First-principles data

compound; space group; theory; result; measured
ScRu2Sn; P4/mmm; DFT (r2SCAN); "quadrupole coupling size (Ru) 39.8 MHz; highest NQR line (Ru) 11.9 MHz; field gradient Vzz (Sn) -7.34 ×10²¹ V/m²; field gradient's asymmetry (Sn) 0.00"; -
GaRh2O6; P42/mnm, #136; DFT (r2SCAN); formation energy -1.17 eV per atom; -
ordered Zr0.5Ti1.5Se3; R-3, #148; DFT (r2SCAN); "field gradient Vzz (Zr) -9.59 ×10²¹ V/m²; field gradient's asymmetry (Zr) 0.09; quadrupole coupling size (Zr) 40.8 MHz; highest NQR line (Zr) 12.2 MHz; field gradient Vzz (Se) 2.21 ×10²¹ V/m²; field gradient's asymmetry (Se) 0.83"; -
silicon phosphide; C2/m, #12; r2SCAN+rVV10; formation energy -0.17 eV per atom; SiP (Cmc21): formation enthalpy = -61.9 kJ/mol (298 K)